ZrNbNO3(100) slab in No. 4, 14.9 Å thick film by HISS -> calculated direct gap E_g,dir 4.499 eV
D019 Ti3Sn, Ir_{Sn}, on 1 of 6 sublattice sites by vdW-DF-C09 (remark: doubtful: it includes the strain energy of another functional's geometry) -> substitution energy 0.15 eV